r2SCAN+rVV10, without spin-orbit coupling, over all directions gives Tl<sub>2</sub>Ge<sub>2</sub>Se<sub>5</sub> [C2/c, no. 15] an electron effective mass of 1.04 mₑ.
r2SCAN+rVV10 gives Tl2PbMo2O8 [R-3m] an electron effective mass of 1.99 mₑ.
r2SCAN, without spin-orbit coupling, over all directions gives K<sub>3</sub>VSe<sub>4</sub> [I-42m, no. 121] an electron effective mass of 2.96 mₑ.
r2SCAN+rVV10 predicts that RbAlO<sub>2</sub> [Fd-3m, no. 227] has an electron effective mass of 0.40 mₑ.
HSE06 with spin-orbit coupling where it matters, over all directions gives SnSb<sub>12</sub>O<sub>20</sub> [I23, no. 197] an electron effective mass of 0.63 mₑ.
HSE06 with spin-orbit coupling where it matters, over all directions predicts that scheelite-type PbMoO<sub>4</sub> has an electron effective mass of 1.11 mₑ.
HSE06 with spin-orbit coupling where it matters, over all directions gives RaCaTi<sub>2</sub>O<sub>6</sub> [P4/mmm, no. 123] an electron effective mass of 0.72 mₑ.
HSE06 with spin-orbit coupling where it matters, over all directions predicts that thortveitite-type Cd<sub>2</sub>V<sub>2</sub>O<sub>7</sub> has an electron effective mass of 1.64 mₑ.
r2SCAN, without spin-orbit coupling, over all directions gives Ca<sub>2</sub>Ti<sub>3</sub>O<sub>8</sub> [C2/m, no. 12] an electron effective mass of 2.26 mₑ.
In experiments on ZnO (P63mc), the electron mass is 0.27 m_e (mean value). HSE06 with spin-orbit coupling where it matters, over all directions predicts that ZnO has an electron effective mass of 0.25 mₑ.
r2SCAN+U+rVV10, without spin-orbit coupling, over all directions predicts that YMoO<sub>3</sub> [Pnma, no. 62] has an electron effective mass of 1.18 mₑ.
r2SCAN+rVV10 predicts that ZrSiO<sub>4</sub> [I4<sub>1</sub>/amd, no. 141] has an electron effective mass of 3.20 mₑ.